First-principles data

a learned potential, in random cells that it relaxed and DFT didn't run on Ca2MnCuSi2 [P4/nmm], pair: Cu Mn finished: ordering energy from a machine-learned potential = 1 meV/atom